Computed values

With BLYP, we obtain for a sheet of TiZrSe2Te2 (on the lattice of HfZrSe2Te2) (remark: doubtful) a WF of 4.67 eV.